GGA-PBEsol run on Ba2NiO4 [I4/mmm], (001) surface, 12.9 Å film finished: density of electronic states g(E) within roughly 0.2 eV on either side of the Fermi level = 0.983 states/eV per atom
r2SCAN+SOC run on SrPdIn [P-6m2], neutral Pd-site vacancy, 36-atom cell, from the pure elements (remark: doubtful: it includes the strain energy of another functional's geometry) finished: defect formation enthalpy ΔH_f = 1.3 eV
PET-OMAD-S (machine-learned potential) run on Hf6ZrNbN8 [P3m1] finished: bulk modulus = 251 GPa
r2SCAN-L run on HfZrMoZn [P4mm] finished: calculated band gap = 0.0 eV
WC run on Ta4AlSi [P4/mcc] finished: density of electronic states g(E) within roughly 0.4 eV on either side of the Fermi level = 0.600 states/eV per atom
DFT-LDA run on CoSi4 [P3121], neutral Si vacancy (site 2 of 3), 30-atom cell, Si-rich (remark: doubtful: it includes the strain energy of another functional's geometry) finished: defect formation enthalpy ΔH_f = 2.1 eV
GGA-PBEsol run on ScRhNiZn [F-43m], neutral Sc antisite on the Zn site, 32-atom cell, from the pure elements finished: defect formation enthalpy ΔH_f = -0.2 eV
r²SCAN run on Ba2SrB2O6 [R-3m], Pb incorporated on the Sr sublattice, 1 in 4 finished: calculated largest energy gap near the Fermi level = 4.004 eV, calculated energy gap between occupied and unoccupied states = 4.004 eV